PbZnS2 (space group P3m1) was studied in vdW-DF-cx, where its volume equals 25.6 Å³ per atom.